Computed values

Within RPBE//r²SCAN+rVV10, the etch step *W + *F → WF(g) (the W is an adatom, and takes F from the terrace) on W(110) with 0.9×10¹⁴ F/cm² on its terrace (1.13 nm² cell) (remark: not checked against measurements; a higher saddle may lie on the way; the open-shell product is less sure; the saddle may be that of another motion) is found to have an overall energy barrier, desorption included (largest energy rise from any state to any later state) of 5.63 eV.

The reaction [C4H10N]* + HfCl4 → Cl* + [C4H10N]HfCl3 at a full inhibitor layer of butylamine (bound by BuNH2 + OH* → C4H10N* + H2O; 4.2 per nm²), less one molecule per cell, on a-HfO2 (6.7 OH/nm²) (1.19 nm² cell) was studied in HSE06-D3(BJ)//r²SCAN+rVV10 (remark: not checked against measurements; in the adsorbed product the ligand only bridges to the surface; one patch of a glass that a learned potential made), where its E(adsorbed products) − E(separated reactants) equals -1.54 eV.

Within r²SCAN+rVV10, HI adsorbed on bare cubic TaN(100), distorted (coverage 0.65 per nm², reacted: split into I (on Ta) and H (on Ta), 1 I-H bond opened) (remark: this method missed its lab check; the thin slab distorts; the surface is metastable, as it has a lower form; other products may be lower) is found to have an E_ads for reactive adsorption from the gas phase (negative if exothermic) of -3.07 eV.

The reaction [C5H7O2]* + Ru(EtCp)2 → EtCp* + [C5H7O2]Ru(EtCp)* (Ru(EtCp)2 = bis(ethylcyclopentadienyl)ruthenium) at a full inhibitor layer of acetylacetone (enol) (bound by Hacac → C5H7O2* + ½ H2; 3.4 per nm²), less one molecule per cell, on clean TiN(100) (1.78 nm² cell) was studied in r²SCAN+rVV10 (remark: not checked against measurements; a structure isn't fully relaxed; from a constrained structure, not a true saddle), where its transition-state energy relative to the separated reactants equals 4.07 eV.